r²SCAN predicts that Mn4Al13Si4 (F-43m) has a wavelength (dip in reflectance) of 620 nm and a reflectance (dip in reflectance) of 52 %.